* Y3BiO7 in P-1, Hf substituting for Bi (site 2 of 2), 1 in 4: PBEsol calculated highest occupied to lowest unoccupied eigenvalue gap 0.000 eV
* SbTe in P3̄m1, antimony-site palladium (PdSb) (site 2 of 3), on 1 of 24 sublattice sites: BEEF-vdW calculated highest occupied to lowest unoccupied eigenvalue gap 0.000 eV
* Ga₂InAs₃ in P4̄m2, gallium-site aluminum (AlGa) (site 2 of 3), on 1 of 8 sublattice sites: SG4 calculated highest occupied to lowest unoccupied eigenvalue gap 0.099 eV
* Mn₅MgO₈ in I4̄m2, manganese-site iron (FeMn) (site 1 of 2), on 1 of 10 sublattice sites: HSE06 (remark: not the ground state) calculated highest occupied to lowest unoccupied eigenvalue gap 1.616 eV, net spin magnetic moment per cell 41 Bohr magnetons, maximum atom-resolved spin moment 4.520 Bohr magnetons
* Ni2ZrSnO6 in R3, neutral Zr interstitial, 40-atom cell: HISS (remark: not the ground state) calculated highest occupied to lowest unoccupied eigenvalue gap 1.533 eV, net spin magnetic moment per cell 14 Bohr magnetons, maximum atom-resolved spin moment 1.746 Bohr magnetons
* VTaO₅ in Pnma, vanadium-site cadmium (Cd(V)), on 1 of 4 sublattice sites: BLYP calculated highest occupied to lowest unoccupied eigenvalue gap 0.642 eV
* ordered Sn₀.₁₈₇₅Ge₀.₄₃₇₅Si₀.₃₇₅ in Cm, neutral silicon-on-germanium antisite defect (SiGe) (site 1 of 7), supercell size: 48 atoms: r²SCAN calculated highest occupied to lowest unoccupied eigenvalue gap 0.000 eV
* ordered Hg₀.₆Zn₀.₄Se in Cm: TM calculated highest occupied to lowest unoccupied eigenvalue gap 0.026 eV
* VNbTa₆C₄ in P3m1: rev-vdW-DF2 calculated highest occupied to lowest unoccupied eigenvalue gap 0.000 eV
* Sn₃TiS₄Se₄ in Pm: HSE06+D3(BJ) calculated highest occupied to lowest unoccupied eigenvalue gap 0.192 eV, calculated maximum gap around the Fermi energy 0.217 eV
* InGa3Sb4 in Pmm2, neutral Sb vacancy (next to 4 Ga), 32-atom cell: optB88-vdW calculated highest occupied to lowest unoccupied eigenvalue gap 0.000 eV
* ordered Cd₀.₂₅Hg₀.₇₅Se₀.₇₅Te₀.₂₅ in R3m, tellurium-site arsenic (AsTe), on 1 of 4 sublattice sites: LDA calculated highest occupied to lowest unoccupied eigenvalue gap 0.000 eV